- MnHf<sub>3</sub>O<sub>4</sub>F<sub>6</sub> [Fm-3m, No. 225]: PBE+U net moment 0.00 μB/atom